{"compound": "junction between InGaSb (31.25% In) and AlPSb (68.75% Sb), coherently strained to (001)-oriented GaSb", "method": "HSE06+SOC", "conduction-band edge of AlP₀.₃₁₂₅Sb₀.₆₈₇₅ above that of In₀.₃₁₂₅Ga₀.₆₈₇₅Sb [eV]": 0.173, "valence-band edge of In₀.₃₁₂₅Ga₀.₆₈₇₅Sb above that of AlP₀.₃₁₂₅Sb₀.₆₈₇₅ [eV]": 0.631, "calculated band gap of In₀.₃₁₂₅Ga₀.₆₈₇₅Sb [eV]": 0.351, "calculated band gap of AlP₀.₃₁₂₅Sb₀.₆₈₇₅ [eV]": 1.156}
{"compound": "trigonal TiSe₂(0001) on a cubic BaF₂(110) substrate", "method": "r2SCAN+rVV10", "remark": "this method failed a lab check: work of separation", "interfacial work of separation [J/m²]": 0.25}